Simulation summary

## thermal ALD of Ru on Ru(0001) from [RuCl2(CO)3]2, then NH3, doses: 10 Pa for 2 s then 100 Pa for 10 s, with 5 s purges
a mean-field microkinetic model on rev-vdW-DF2 (worse than guessing on published processes) results
remark: this model missed its lab check; depends on steps whose barriers are unknown; the model has no sink for the precursor's carbon, so any that stays limits growth; no growth of Ru; that may be false, as this functional puts deposition too far uphill
net Ru growth per cycle (100 °C): 0.00 atoms/nm²
net Ru growth per cycle (200 °C): 0.00 atoms/nm²